Formula; Space group; Functional; Result
HfTaCo; Ima2; r2SCAN; "quadrupole coupling size (Ta) 1337 MHz; highest NQR line (Ta) 257 MHz; field gradient Vzz (Co) -2.03 ×10²¹ V/m²; field gradient's asymmetry (Co) 0.31; quadrupole coupling size (Co) 20.6 MHz; highest NQR line (Co) 4.37 MHz"
tetragonal SrMgPt2Zn; I-4m2; r2SCAN; volume 20.5 Å³/atom
tetragonal AgGa2; P4/mmm; r2SCAN; "nearest neighbours (Ga–Ga) 2.48 Å; nearest neighbours (Ag–Ga) 2.78 Å"
hexagonal CrRu3; P63/mmc; r2SCAN; "site moments (Cr) 2.39 μB; site moments (Ru) -0.58 μB"
tetragonal Sc2Rh3Al; P4/mmm; r2SCAN; "mean Bader charge (Sc) 1.57 e; mean Bader charge (Rh) -1.65 e; mean Bader charge (Al) 1.82 e"
rhombohedral MnCr3Se8; R-3m; r²SCAN+rVV10; net magnetic moment 0.83 μB/atom
rhombohedral Ta2VSe2S4; R3m; r²SCAN+rVV10; bulk modulus 51 GPa
orthorhombic Pd5Bi2; Cccm; r2SCAN; "nearest neighbours (Pd–Pd) 2.81 Å; nearest neighbours (Pd–Bi) 2.83 Å"
Sc4Nb2In3C3; C2/c; r2SCAN; "states at the Fermi level per eV per atom of its element (Sc 3d) 0.61; states at the Fermi level per eV per atom of its element (Nb 4d) 0.89; states at the Fermi level per eV per atom of its element (In 5s) 0.050; states at the Fermi level per eV per atom of its element (In 5p) 0.31; states at the Fermi level per eV per atom of its element (C 2p) 0.13"
Ni2AgZn9; P4/mmm; r2SCAN; "width of hyperbolic range 0.00 eV; mean interband ε2 from 800 to 2500 nm 14"
rhombohedral RbNa3(NO3)4; R32; r2SCAN; "nearest neighbours (N–O) 1.25 Å; nearest neighbours (Na–O) 2.32 Å; nearest neighbours (Rb–O) 2.79 Å"
triclinic C3H14F5N; P-1; r²SCAN+rVV10; "electrons per atom (filled shells, F 2p) 5.6; band centre from the valence band top (filled shells, F 2p) -1.34 eV"